Compound & Symmetry & Case & Functional & Remark & Result \\
\hline
MgZnSi2N4 & P2_1 & C_N (site 4 of 4), 6.25% C & DFT-PBE & - & a-axis length 5.296 Å; length of lattice vector b 5.100 Å; c-axis lattice parameter 6.408 Å; doped-site bond distance d_avg, averaged over the 2 nearest neighbours 1.821 Å; change in average atomic volume 1.088 % \\
Cd4S3Te & P3m1 & Sb_S (site 2 of 3), 1 in 12 & DFT-PBEsol & - & a-axis length 4.241 Å; c-axis lattice parameter 14.07 Å; doped-site bond distance d_avg, averaged over the 4 nearest neighbours 2.693 Å; change in average atomic volume 1.640 % \\
NiAs-type NiBi & P63/mmc & Sb substituting for Bi, 12.5% Sb & DFT-PBEsol & - & a-axis length 4.080 Å; c-axis lattice parameter 5.163 Å; doped-site bond distance d_avg, averaged over the 6 nearest neighbours 2.606 Å; change in average atomic volume -1.386 % \\
GeSi7 & P-42m & Sb_Ge, under -2.25% of biaxial strain in the (001) plane, 1 in 4 & DFT-PBEsol & - & a-axis length 5.335 Å; c-axis lattice parameter 5.625 Å; doped-site bond distance d_avg, averaged over the 4 nearest neighbours 2.546 Å; change in average atomic volume 0.920 % \\
SrPbNb2O6 & Fm-3m & Sb substituting for Pb, 1 in 4 & DFT-r2SCAN & doubtful: the cell's symmetry or starting geometry may have kept it from a lower structure & a-axis length 8.095 Å; doped-site bond distance d_avg, averaged over the 12 nearest neighbours 2.970 Å; change in average atomic volume -0.012 % \\
rocksalt ZrN & - & C_N, 6.25% C & DFT-r2SCAN & - & a-axis length 4.596 Å; doped-site bond distance d_avg, averaged over the 6 nearest neighbours 2.281 Å; change in average atomic volume 0.527 % \\
Fe6PtPd & P4/mmm & - & DFT-PBEsol & - & a-axis length 3.670 Å; c-axis lattice parameter 7.353 Å \\
In2Al2P3As & Pmm2 & - & DFT-r2SCAN & - & a-axis length 4.057 Å; length of lattice vector b 8.090 Å; c-axis lattice parameter 5.744 Å \\
AgAlTe2 & Pm & Cd substituting for Ag (site 3 of 4), 12.5% Cd & DFT-PBEsol & - & a-axis length 7.600 Å; length of lattice vector b 7.802 Å; c-axis lattice parameter 7.324 Å; doped-site bond distance d_avg, averaged over the 4 nearest neighbours 2.870 Å; change in average atomic volume 0.763 % \\
SnSi5C6 & Cm & - & DFT-r2SCAN & - & a-axis length 11.76 Å; length of lattice vector b 3.149 Å; c-axis lattice parameter 7.532 Å \\
MnP-type PtGe & Pnma & Ga substituting for Ge, 1 in 16 & DFT-PBEsol & - & a-axis length 5.727 Å; length of lattice vector b 3.696 Å; c-axis lattice parameter 6.095 Å; doped-site bond distance d_avg, averaged over the 6 nearest neighbours 2.593 Å; change in average atomic volume -0.331 % \\
AlSb & F-43m & Zn substituting for Al, 1 in 16 & DFT-PBEsol & - & a-axis length 6.158 Å; doped-site bond distance d_avg, averaged over the 4 nearest neighbours 2.615 Å; change in average atomic volume -0.500 % \\